Calculated properties

α-SnS | r²SCAN | density 4.90 g/cm³ | energy above competing phases -79 meV/atom | cohesive energy 3.60 eV/atom [measured: density 5.08 g/cm³ (orthorhombic), cohesive energy 3.53 eV per atom (heats of formation)]
SnGe3O8 (space group Immm) | r²SCAN | density 6.42 g/cm³ | energy above competing phases 42 meV/atom | cohesive energy 4.92 eV/atom
Pd4AgHg3 (space group No. 123) | r²SCAN | density 13.77 g/cm³ | energy above competing phases -2 meV/atom | states at Fermi level 0.24 per eV per atom
Re2Se3S (space group No. 2) | r²SCAN | density 8.23 g/cm³ | energy above competing phases 23 meV/atom | cohesive energy 4.72 eV/atom
K2NH2 (space group No. 5) | r2SCAN+rVV10 | density 1.19 g/cm³ | energy above competing phases 46 meV/atom | cohesive energy 2.58 eV/atom | states at Fermi level 0.18 per eV per atom
Y2Rh6B (space group No. 225) | r²SCAN | density 9.83 g/cm³ | energy above competing phases -27 meV/atom | cohesive energy 5.98 eV/atom | states at Fermi level 0.65 per eV per atom
Ti2TaAu3C2 (space group No. 166) | r²SCAN | density 12.98 g/cm³ | energy above competing phases -7 meV/atom | cohesive energy 6.00 eV/atom | states at Fermi level 0.31 per eV per atom
NaGaS2 (space group No. 156) | r²SCAN | density 2.99 g/cm³ | cohesive energy 3.36 eV/atom
Hf5Sb3 (space group No. 140) | r²SCAN | density 12.05 g/cm³ | energy above competing phases -8 meV/atom | cohesive energy 5.49 eV/atom | states at Fermi level 0.52 per eV per atom
Sc2ZrCo (space group No. 62) | r²SCAN | density 4.95 g/cm³ | energy above competing phases 52 meV/atom | cohesive energy 4.73 eV/atom | states at Fermi level 1.01 per eV per atom
SrBi6O4(PO4)4 (space group No. 2) | r²SCAN | density 6.96 g/cm³ | energy above competing phases -31 meV/atom | cohesive energy 4.87 eV/atom
NaBa2Sm3Ag2O10 (space group No. 38) | r²SCAN | density 7.10 g/cm³ | energy above competing phases 16 meV/atom
ZrGa2Ge (space group No. 63) | r²SCAN | density 6.88 g/cm³ | cohesive energy 4.23 eV/atom | states at Fermi level 0.446 per eV per atom
Mn5GeB2 (space group No. 140) | revTPSS | density 7.59 g/cm³ | states at Fermi level 0.77 per eV per atom
HfV26 (space group No. 229) | r²SCAN | density 6.61 g/cm³ | cohesive energy 4.73 eV/atom | states at Fermi level 0.96 per eV per atom
CaHf4O9 (space group No. 2) | r²SCAN | density 8.94 g/cm³ | energy above competing phases 31 meV/atom | cohesive energy 7.54 eV/atom
Ca3B2N4 (space group No. 221) | r2SCAN+rVV10 | density 2.61 g/cm³ | energy above competing phases 24 meV/atom | cohesive energy 5.64 eV/atom [measured: Ca3B2N4 (β, cubic, Im-3m): density 2.511 g/cm³ (calculated from X-ray cell)]
Mn2Ir3Ge2 (space group No. 71) | r²SCAN | density 13.79 g/cm³ | cohesive energy 5.36 eV/atom | states at Fermi level 0.315 per eV per atom
BaZn3O4 (space group No. 13) | r2SCAN+rVV10 | density 5.62 g/cm³ | cohesive energy 4.25 eV/atom
Mg2As2O7 (space group P21/c) | r²SCAN | density 4.13 g/cm³ | cohesive energy 4.66 eV/atom [measured: Mg2As2O7 (thortveitite type, C2/m): density 3.982 g/cm³ (directly measured density)]
Sr5Te2S3 (space group R-3m) | r2SCAN+rVV10 | density 4.25 g/cm³ | energy above competing phases 39 meV/atom | cohesive energy 4.67 eV/atom
Rh2WO6 (space group P-31m) | GGA-PBEsol | density 8.71 g/cm³ | energy above competing phases 76 meV/atom | states at Fermi level 0.08 per eV per atom
NaMgAl2SbTe3 (space group No. 8) | r2SCAN+rVV10 | density 3.88 g/cm³ | energy above competing phases 60 meV/atom | cohesive energy 3.26 eV/atom
Ti3Co2BeO (space group No. 227) | r²SCAN | density 6.00 g/cm³ | cohesive energy 5.36 eV/atom | states at Fermi level 0.73 per eV per atom
CsRbSc4Hf6N12 (space group No. 51) | r²SCAN | density 8.65 g/cm³ | energy above competing phases 27 meV/atom | cohesive energy 6.54 eV/atom | states at Fermi level 0.09 per eV per atom
CdAlAsS (space group Pmn21) | r²SCAN | density 4.29 g/cm³ | energy above competing phases -27 meV/atom | cohesive energy 3.37 eV/atom
Zr3Ti6SbO20 (space group No. 1) | r²SCAN | density 5.12 g/cm³ | energy above competing phases 20 meV/atom | cohesive energy 6.73 eV/atom
Zr3In2N2 (space group No. 164) | r²SCAN | density 7.36 g/cm³ | cohesive energy 5.71 eV/atom | states at Fermi level 0.494 per eV per atom
Fe3NiAl4 (space group P4/mmm) | r²SCAN | density 5.66 g/cm³ | energy above competing phases 33 meV/atom | states at Fermi level 0.37 per eV per atom
Hf3SnO7 (space group Pca21) | r²SCAN | density 9.39 g/cm³ | energy above competing phases 36 meV/atom | cohesive energy 7.17 eV/atom
TlLaO3 (space group P63cm) | r²SCAN | density 7.83 g/cm³ | energy above competing phases -34 meV/atom | cohesive energy 5.17 eV/atom
AlTe (space group No. 12) | r2SCAN+rVV10 | density 3.80 g/cm³ | cohesive energy 3.49 eV/atom